Simulation summary

compound & symmetry & system & method & remark & result \\
\hline
Mo1 Si2 & I4/mmm, tetragonal & W incorporated on the Si sublattice (WSi), rich limits set by the pure elements or spontaneous vacancies, ignoring other compounds & r2SCAN & not checked against measurements; may not be converged with the cell's size & solution energy of W under Mo-rich conditions, relative to bulk W 3.01 eV; solution energy of W under Si-rich conditions, relative to bulk W 3.72 eV \\
interstitially incorporated Al in amorphous Ni50Zr50 & - & relaxed from the largest voids, mean over sites & r2SCAN & not checked against measurements; a learned potential made the glass & incorporation energy with respect to bulk Al -0.66 eV; transition-state solution energy for the easiest hop, relative to bulk aluminum 0.36 eV \\
SiOCN (amorphous, 11 at% H, model formula Si40O40N18C10H14) & - & one HCl molecule, at one cell's lowest site, centred 2.77 Å from the nearest atom of the undisturbed glass, closest contact H to O 1.99 Å & r²SCAN+rVV10 & not checked against measurements; the glass is a bond-switching model; for the intact gas, which may also react with the glass & ΔE_sol (free gas → dissolved state, negative if exothermic) -0.56 eV; zero-point energy (ZPE) contribution to the energy of solution 0.05 eV \\
Al1 Ru1 & Pm-3m, cubic & Mg incorporated on the Ru sublattice (MgRu) & optB86b-vdW on r²SCAN geometries & not checked against measurements & Mg impurity formation energy, referenced to bulk Mg and bulk Ru 0.78 eV \\
an extra Na atom in amorphous SiO2 with one OH group to six Si & - & charge +1, Fermi level at mid-gap, mean over cells' lowest sites & DD-PBE0 on r²SCAN geometries & not checked against measurements; the glass is a bond-switching model & solution energy relative to a free Na atom -3.80 eV \\
organosilica glass (SiCOH) with Si:CH3 = 3:2 (model composition Si27C18O45H54) & - & one CO molecule, at one cell's lowest site, centred 3.08 Å from the nearest atom of the undisturbed glass, closest contact O to H 2.95 Å & PBE0-D3(BJ) on r²SCAN+rVV10 geometries & not checked against measurements; the glass is a bond-switching model & ΔE_sol (free gas → dissolved state, negative if exothermic) -0.24 eV \\
Ni & Fm-3m & interstitial He, ferromagnetic, most stable site, He next to 4 Ni, He taken from He gas & RPBE & not checked against measurements & solution energy without ZPE correction 4.65 eV; E_sol (with ZPE) 4.73 eV \\
Si2 Ti1 & Fddd, orthorhombic & V_Ti–B complex, B next to 4 Si and 2 Ti, including the vacancy's formation, B taken from α-rhombohedral B, removed Ti referred to the pure element & RPBE on rescaled r²SCAN geometries & not checked against measurements & solution energy without ZPE correction 4.21 eV \\